Q: What does r2SCAN+rVV10 give for the (10-10) surface of LiSrAlF6 (P-31c)?
A: The semilocal EA is 1.07 eV and the ionisation potential from a semi-local functional is 9.39 eV.

Task: estimate the r2SCAN+rVV10 result for a (010)-oriented Cs₄O₅Sb₂ surface (Cm, #8).
Answer: semilocal EA 1.78 eV and ionisation potential from a semi-local functional 4.85 eV

Q: What does r2SCAN+rVV10 give for the (010) surface of KNdCdTe3 (Cmcm) (remark: 4f levels left out)?
A: The semilocal EA is 2.22 eV and the ionisation potential from a semi-local functional is 3.75 eV.

Task: estimate the r2SCAN+U result for a (0001)-oriented As₂Ni₂O₈Sr surface (R3̄, #148).
Answer: semilocal EA 2.08 eV and ionisation potential from a semi-local functional 5.78 eV

Q: What does r2SCAN+rVV10 give for a (0001)-oriented Dy₆O₁₂W surface (R3̄, #148) (remark: 4f levels left out)?
A: The semilocal EA is 3.01 eV and the ionisation potential from a semi-local functional is 6.36 eV.

Q: What does r2SCAN+rVV10 give for the (001) surface of HgC4N2H14Br4 (P21/c)?
A: The semilocal EA is 4.38 eV and the ionisation potential from a semi-local functional is 6.39 eV.

Q: What does DFT-r2SCAN give for a (101)-oriented Ag₄Bi₂O₅ surface (Pnna, #52)?
A: The semilocal EA is 2.97 eV and the ionisation potential from a semi-local functional is 5.08 eV.

Q: What does r2SCAN+rVV10 give for a (110)-oriented chalcopyrite As₂SiZn surface?
A: The semilocal EA is 3.84 eV and the ionisation potential from a semi-local functional is 5.20 eV.

Task: estimate the r2SCAN+rVV10 result for a (0001)-oriented MoSe₈W₃ surface (P6̄m2, #187).
Answer: semilocal EA 4.05 eV and ionisation potential from a semi-local functional 5.07 eV

Q: What does DFT-r2SCAN give for a (101)-oriented Ca₃In₂O₆ surface (I4/mmm, #139) (remark: the crystal distorts in a learned potential)?
A: The semilocal EA is 2.93 eV and the ionisation potential from a semi-local functional is 4.50 eV.

Q: What does r2SCAN+rVV10 give for a (100)-oriented InO₈P₂Y surface (I4̄m2, #119)?
A: The semilocal EA is 3.94 eV and the ionisation potential from a semi-local functional is 8.14 eV.

Q: What does r2SCAN+rVV10 give for a (0001)-oriented Pt₂S₃Tl surface (P3̄m1, #164)?
A: The semilocal EA is 3.95 eV and the ionisation potential from a semi-local functional is 4.85 eV.

Q: What does r2SCAN+U+rVV10 give for a (101̄4)-oriented B₂CrInO₆ surface (R3̄, #148)?
A: The semilocal EA is 3.53 eV and the ionisation potential from a semi-local functional is 7.07 eV.

Q: What does DFT-r2SCAN give for a (101̄4)-oriented BaO₂Sr surface (R3̄m, #166)?
A: The semilocal EA is 0.59 eV and the ionisation potential from a semi-local functional is 3.61 eV.

Task: estimate the r2SCAN+rVV10 result for a (001)-oriented Al₂Cu₂Se₃Te surface (C2, #5).
Answer: semilocal EA 3.87 eV and ionisation potential from a semi-local functional 5.25 eV

Q: What does r2SCAN+rVV10 give for a (100)-oriented Na₂O₃Si surface (Cmc2₁, #36)?
A: The semilocal EA is 0.23 eV and the ionisation potential from a semi-local functional is 4.84 eV.

Task: estimate the r2SCAN+rVV10 result for the (100) surface of GeAs4S8 (F-43m).
Answer: semilocal EA 4.50 eV and ionisation potential from a semi-local functional 5.51 eV

Task: estimate the r2SCAN+rVV10 result for a (0001)-oriented Cl₃InSn surface (R3̄, #148) (remark: about 0.6 eV more on a face of like energy).
Answer: semilocal EA 2.39 eV and ionisation potential from a semi-local functional 5.21 eV

Task: estimate the DFT-r2SCAN result for a (001)-oriented K2NiF4-type Ba₂O₄Zr surface.
Answer: semilocal EA 0.34 eV and ionisation potential from a semi-local functional 3.95 eV

Q: What does r2SCAN+rVV10 give for the (010) surface of HfSiTe4 (Cmc21)?
A: The semilocal EA is 4.15 eV and the ionisation potential from a semi-local functional is 4.62 eV.

Q: What does r2SCAN+rVV10 give for a (001)-oriented S₃Sb₈Se₉ surface (P1̄, #2)?
A: The semilocal EA is 4.03 eV and the ionisation potential from a semi-local functional is 5.18 eV.

Task: estimate the DFT-r2SCAN result for a (210)-oriented La₂O₅Ti surface (Pnma, #62).
Answer: semilocal EA 2.06 eV and ionisation potential from a semi-local functional 5.97 eV

Task: estimate the r2SCAN+rVV10 result for a (013)-oriented BaMgO₅Y₂ surface (Immm, #71) (remark: about 0.7 eV less on a face of like energy).
Answer: semilocal EA 1.83 eV and ionisation potential from a semi-local functional 5.25 eV

Task: estimate the r2SCAN+rVV10 result for a (001)-oriented O₂TeY₂ surface (I4/mmm, #139).
Answer: semilocal EA 4.77 eV and ionisation potential from a semi-local functional 6.20 eV